Computed values

sodium thallium plutonium selenide NaTl3Pu2Se6 (C2/m) / r2SCAN+rVV10 / formation energy -1.2 eV per atom
yttrium zinc telluride Y6ZnTe2 (Pnma) / r2SCAN+rVV10 / formation energy -0.8 eV per atom
Sr-Pd-Cu compound Sr3Pd3Cu2 (Cmcm) / r2SCAN / formation energy -0.4 eV per atom
ytterbium niobium oxide YbNb2O6 (C2/m) / r2SCAN / formation energy -3.1 eV per atom
rubidium magnesium bismuth arsenide Rb2Mg2BiAs (P4mm) / r2SCAN+rVV10 / formation energy -0.7 eV per atom
tantalum tungsten selenide Ta2WSe6 (C2/m) / r2SCAN+rVV10 / formation energy -0.8 eV per atom
Ba-Ag-Zn compound Ba2Ag7Zn (P-4m2) / r2SCAN / formation energy -0.2 eV per atom
Mg-In-Sn compound Mg4In4Sn (I4/mmm) / r2SCAN / formation energy -0.1 eV per atom
Ba-Mg-Zn compound Ba2Mg3Zn6 (Cmmm) / r2SCAN / formation energy -0.1 eV per atom
Rb3K2BaBr6 (C2/m) / r2SCAN+rVV10 / formation energy -1.9 eV per atom
Li3Y3PaS8 (R-3m) / r2SCAN / formation energy -2.1 eV per atom
AuGeP (R3m) / r2SCAN / formation energy -0.1 eV per atom
C12H16Cl2N2Si (P-1) / r2SCAN+rVV10 / formation energy -0.2 eV per atom
AgBaSeBr (R-3m) / r2SCAN+rVV10 / formation energy -1.5 eV per atom
calcium silver phosphide Ca2AgP (P2_1/m) / r2SCAN / formation energy -0.8 eV per atom
PtGdSbO6 (P312) / r2SCAN / formation energy -1.9 eV per atom
CaCdSbI (R-3m) / r2SCAN+rVV10 / formation energy -1.0 eV per atom
lithium cerium vanadium oxide Li2CeVO4 (I-4m2) / r2SCAN+U / formation energy -2.7 eV per atom
Ca2Ni2Zn15 (R-3m) / r2SCAN / formation energy -0.2 eV per atom
lithium scandium rhodium oxide Li3ScRh2O6 (C2/m) / r2SCAN / formation energy -2.0 eV per atom
Rh-Ir compound Rh13Ir3 (Amm2) / r2SCAN / formation energy 0.0 eV per atom
titanium niobium gold carbide Ti3NbAu2C2 (P3m1) / r2SCAN / formation energy -0.7 eV per atom
Re2AgO2F6 (C2/m) / r2SCAN / formation energy -2.0 eV per atom
Sc2ZrFeCu2Al3 (Amm2) / r2SCAN / formation energy -0.4 eV per atom